Computed values

## oxidation of the Si–H bond in the SiGe cluster model SiH2(GeH3)–H by ClO⁻ in water, 1 M etchant, +3 explicit H2O, multi-step oxidation
LC-ωPBE-D3(BJ)/SMD//B3LYP-D4 results
remark: this method missed its lab check; only the oxidant's O transfer was searched, and its Cl transfer may be much faster
Δ‡G at 25 °C (greatest increase from the reactants or any preceding local minimum): 119.9 kJ mol⁻¹
lg(k/s⁻¹) per bond from Eyring theory at 25 °C and c(etchant) = 1 mol/L: -8.2

## aqueous cleavage of the Sn-O bond of Sn(CH3)(OH)2-OSn(OH)2CH3 (a cluster model of a tin-oxo resist) by HF with H3O⁺, route starting with metal binding of the new group, in 1 M pre-associated etchant with 3 extra explicit solvent waters
r²SCAN-D4/SMD//B3LYP-D4 results
remark: this method missed its lab check; the metal has fewer neighbors than in many solids, so may react far more easily than its film; the metal may hold too few waters; ωB97M-V's barriers on metals are below measured ones; forms with a further bridge, which can be much lower, were left out
Δ‡G at 25 °C (greatest increase from the reactants or any preceding local minimum): 31.6 kJ mol⁻¹
log10 k (Eyring, per bond, k in s⁻¹, 25 °C, 1 M preassociated etchant): 7.3

## the aqueous cleavage of the Al-N bond of AlCl2(H2O)-NHAl(OH)2(H2O) (a cluster model of AlN) by H3PO4, 3 further explicit waters, etchant at 1 mol/L, a path on which the metal first binds the new group
LC-ωPBE-D3(BJ)/SMD//B3LYP-D4 results
remark: this method missed its lab check; the metal has fewer neighbors than in many solids, so may react far more easily than its film; the metal may hold too few waters; ωB97M-V's barriers on metals are below measured ones; forms with a further bridge, which can be much lower, were left out
Δ‡G at 25 °C (greatest increase from the reactants or any preceding local minimum): 59.9 kJ mol⁻¹
lg(k/s⁻¹) per bond from Eyring theory at 25 °C and c(etchant) = 1 mol/L: 2.3

## the aqueous cleavage of the Ga-O bond of Ga(OH)2(H2O)-OIn(OH)2(H2O) (a cluster model of an oxide of In, Ga, Zn or Sn, such as IGZO or ITO) by HF with H3O⁺, 3 further explicit waters, etchant at 1 mol/L, its parts already together, a path on which the metal first binds the new group
ωB97M-V/C-PCM//B3LYP-D4 results
remark: this method missed its lab check; the metal has fewer neighbors than in many solids, so may react far more easily than its film; the metal may hold too few waters; ωB97M-V's barriers on metals are below measured ones; forms with a further bridge, which can be much lower, were left out
Δ‡G at 25 °C (greatest increase from the reactants or any preceding local minimum): 37.5 kJ mol⁻¹
log10 k (Eyring, per bond, k in s⁻¹, 25 °C, 1 M preassociated etchant): 6.2

## Si-N bond scission by aqueous H3PO4 in Si(NHSiH3)(NH2)2-NH2 (a model cluster for Si3N4), 3 additional explicit H₂O, etchant at 1 mol L⁻¹, associative reaction path
ωB97M-V/SMD//B3LYP-D4 results
remark: this method missed its lab check; ωB97M-V's Si-N barriers are far below those from measured etch rates
overall free-energy barrier ΔG‡ (25 °C, largest climb from the reactants or any earlier minimum, even an off-pathway one): 37.9 kJ mol⁻¹

## aqueous Ge(SiH3)3-OH + HF + H3O⁺ reaction (Ge–O cleavage, SiGe cluster model), with 3 additional explicit waters, etchant as a preformed complex at 1 M, direct adduct-free alternative to the lowest pathway located
PBE0-D3(BJ)/SMD//B3LYP-D4 results
remark: this method missed its lab check; rough, as a constrained structure stands in for a saddle
Δ‡G at 25 °C (greatest increase from the reactants or any preceding local minimum): 41.6 kJ mol⁻¹

## the aqueous oxidation of the Si-H bond of SiH(GeH3)2-H (a cluster model of SiGe) by H2O2 with NH3, 3 further explicit waters, etchant at 1 mol/L, its parts already together, multistep oxidation
ωB97M-V/SMD//B3LYP-D4 results
remark: this method missed its lab check
Δ‡G at 25 °C (greatest increase from the reactants or any preceding local minimum): 118.0 kJ mol⁻¹
log10 k (Eyring, per bond, k in s⁻¹, 25 °C, 1 M preassociated etchant): -7.9